compound, system, functional, result
transition state of the gas-phase silylation Pt(CH3)3Cp + SiH4 → Pt(SiH3)(CH3)2Cp + CH4, "singlet path, step 1 of 2", ωB97X-D3(BJ), d(H–C) for the bond formed by the reaction 2.35 Å; H-C Mayer bond order (bond formed by the reaction) 0.05
the transition state of the gas-phase protolysis Ta(CH3)3Cl2 + HBr → Ta(CH3)2BrCl2 + CH4, singlet path, ωB97X-D3(BJ), length of the forming H–C bond 1.58 Å; H–C Mayer bond order (forming bond) 0.21
gas-phase protonolysis TS for SiCl(CH₃)₃ + PH₃ → CH₃SiCl(CH₃)PH₂ + CH₄, singlet path, ωB97X-D3(BJ), length of the forming H–C bond 1.29 Å; H–C Mayer bond order (forming bond) 0.44